DFT results

Calculations on Ta4FePt (No. 124) with EAM (force field) (remark: without LO-TO splitting) yield a highest optical phonon frequency at Γ of 260 1/cm.